{"formula": "Ni", "sg": "Fm-3m", "case": "B step (close-packed, with a triangular microfacet) on the (111) surface, unreconstructed, one layer high, from the vicinal (775) surface with terraces 13.4 Å wide", "xc": "r²SCAN+rVV10 on rescaled PBEsol geometries", "remark": "this method missed its lab check", "energy to form one repeat length of step edge [meV]": 417, "step formation energy β per unit length [meV/Å]": 169.9}